Task: estimate the r2SCAN meta-GGA result for Mn at an interstitial site (Mn_i) in boron carbide (B4C) (Cm) (remark: a lower state may be missing).
Answer: unpaired electron count at charge +2 5, unpaired electron count at charge +1 4, unpaired electron count at charge 0 3, unpaired electron count at charge -1 2, unpaired electron count at charge -2 1 and local magnetic moment on the Mn atom in charge state +2, within its PAW sphere 3.62 μB

Q: What does r²SCAN+rVV10 give for Bi incorporated on the Al sublattice in AlSb (aluminum antimonide)?
A: The unpaired electron count at charge +2 is 0.0, the unpaired electron count at charge +1 is 1, the unpaired electron count at charge 0 is 0.0 and the local magnetic moment on the Bi atom in charge state +1, within its PAW sphere is 0.00 μB.

Task: estimate the r2SCAN meta-GGA result for a Co atom occupying a Sn lattice site (Co_Sn) in zinc orthostannate (Zn2SnO4) (P4122).
Answer: unpaired electron count at charge +1 2, unpaired electron count at charge 0 1, unpaired electron count at charge -1 0.0, local magnetic moment on the Co atom in charge state +1, within its PAW sphere 1.19 μB and local magnetic moment on the Co atom in charge state 0, within its PAW sphere 0.89 μB

Q: What does r2SCAN meta-GGA give for a Ge atom occupying a Se lattice site (Ge_Se) in ordered Mg0.125Zn0.875Se (F-43m) (ordered alloy, 16e, Zn×4 at 2.47 Å on average) (remark: the spin is unsure)?
A: The unpaired electron count at charge +4 is 0.0, the unpaired electron count at charge 0 is 2, the unpaired electron count at charge -1 is 1, the unpaired electron count at charge -2 is 0.0 and the local magnetic moment on the Ge atom in charge state 0, within its PAW sphere is 0.49 μB.

Task: estimate the r2SCAN meta-GGA result for a Co atom occupying an Y lattice site (Co_Y) in trigonal yttrium oxyfluoride.
Answer: unpaired electron count at charge +1 5, unpaired electron count at charge 0 4, unpaired electron count at charge -1 3, unpaired electron count at charge -2 2, unpaired electron count at charge -3 1 and local magnetic moment on the Co atom in charge state +1, within its PAW sphere 3.15 μB

Task: estimate the r2SCAN meta-GGA result for an Ag atom occupying a Ba lattice site (Ag_Ba) in rhombohedral barium titanate (R3m) (remark: the spin is unsure).
Answer: unpaired electron count at charge +1 0.0, unpaired electron count at charge 0 1 and unpaired electron count at charge -1 0.0

Task: estimate the r2SCAN meta-GGA result for a Ge atom occupying an In lattice site (Ge_In) in ordered In0.5Al0.5P (P-4m2).
Answer: unpaired electron count at charge +1 0.0 and unpaired electron count at charge 0 1

Q: What does r²SCAN+rVV10 give for O at an interstitial site (O_i) in ordered Mg0.5Zn0.5Se (P-4m2) (ordered phase of the alloy) (remark: the spin is unsure; a lower state may be missing)?
A: The unpaired electron count at charge +1 is 1, the unpaired electron count at charge 0 is 0.0, the unpaired electron count at charge -2 is 0.0 and the local magnetic moment on the O atom in charge state +1, within its PAW sphere is 0.08 μB.

Task: estimate the r2SCAN meta-GGA result for a W atom occupying an Al lattice site (W_Al) in ordered Ga0.25Al0.75P (P-43m) (ordered phase of the alloy) (remark: the spin is unsure).
Answer: unpaired electron count at charge +2 1, unpaired electron count at charge +1 2, unpaired electron count at charge 0 1, local magnetic moment on the W atom in charge state +2, within its PAW sphere 0.79 μB, local magnetic moment on the W atom in charge state +1, within its PAW sphere 1.51 μB and local magnetic moment on the W atom in charge state 0, within its PAW sphere 0.78 μB

Q: What does r2SCAN meta-GGA give for a Si atom occupying a Sb lattice site (Si_Sb) in ordered AlSb0.125As0.875 (F-43m) (ordered phase of the alloy)?
A: The unpaired electron count at charge 0 is 1, the unpaired electron count at charge -1 is 0.0 and the local magnetic moment on the Si atom in charge state 0, within its PAW sphere is 0.09 μB.

Task: estimate the r²SCAN+rVV10 result for interstitial Mn in GaAlSb2 (P-4m2) (an ordered alloy) (remark: a lower state may be missing).
Answer: unpaired electron count at charge +2 5, unpaired electron count at charge +1 4, unpaired electron count at charge 0 3, local magnetic moment on the Mn atom in charge state +2, within its PAW sphere 4.23 μB, local magnetic moment on the Mn atom in charge state +1, within its PAW sphere 3.83 μB and local magnetic moment on the Mn atom in charge state 0, within its PAW sphere 3.55 μB

Task: estimate the r²SCAN+rVV10 result for C at an interstitial site (C_i) in 2H-molybdenum diselenide (remark: the spin is unsure; a lower state may be missing).
Answer: unpaired electron count at charge +1 1 and local magnetic moment on the C atom in charge state +1, within its PAW sphere 0.02 μB

Task: estimate the r2SCAN meta-GGA result for a Pb atom occupying a Zn lattice site (Pb_Zn) in ordered ZnSe0.25S0.75 (P-43m) (ordered phase of the alloy).
Answer: unpaired electron count at charge +2 0.0, unpaired electron count at charge +1 1, unpaired electron count at charge 0 0.0 and local magnetic moment on the Pb atom in charge state +1, within its PAW sphere 0.12 μB

Q: What does r2SCAN meta-GGA give for a Ca atom occupying an Al lattice site (Ca_Al) in rhombohedral perovskite lanthanum aluminate?
A: The unpaired electron count at charge 0 is 1 and the unpaired electron count at charge -1 is 0.0.

Task: estimate the r2SCAN meta-GGA result for Ag at an interstitial site (Ag_i) in bixbyite dysprosium oxide (remark: the spin is unsure; a lower state may be missing; 4f moments left out).
Answer: unpaired electron count at charge +3 2, unpaired electron count at charge +2 1, unpaired electron count at charge +1 0.0, local magnetic moment on the Ag atom in charge state +3, within its PAW sphere 0.49 μB and local magnetic moment on the Ag atom in charge state +2, within its PAW sphere 0.30 μB

Q: What does r²SCAN+rVV10 give for a Pd atom occupying an As lattice site (Pd_As) in arsenic triselenide (As2Se3) (C2/m) (at the 4i position with 3 Se nearest neighbours at 2.47 Å on average) (remark: the spin is unsure)?
A: The unpaired electron count at charge +1 is 0.0, the unpaired electron count at charge -1 is 0.0, the unpaired electron count at charge -2 is 1 and the unpaired electron count at charge -3 is 0.0.